Computed values

Compound	Case	Functional	Remark	EB of occupied level 9 (numbered from the HOMO, degenerate levels grouped) [eV]	EB of occupied level 10 (numbered from the HOMO, degenerate levels grouped) [eV]
gaseous B2Br4	name: diboron tetrabromide	G0W0@ωB97X-D3(BJ)//ωB97X-D3(BJ)	not checked against measurements	24.5	25.3